| Crystal | Case | Theory | Remark | Core-level Hf 4f7/2 binding energy (from the vacuum level of the adsorbate-free surface, calibrated to one measured line) [eV] |
|---|---|---|---|---|
| bare monoclinic HfO2(001) | surface Hf atom (bonded to 5 O, and to 2 F of the adsorbate; 0.8 Å below the adsorbate-free surface's top heavy atom) beside intact adsorbed WF6, coverage 0.95 per nm² | PBEsol ΔSCF on r2SCAN+rVV10 geometries | its lab check passed, but had no case like this; the surface is metastable, as it has a lower form; its calibration, in a metal, may not carry over; at best metastable, as a reacted form is lower; a bond of the surface opens; less sure for a transition metal in a compound | 22.02 |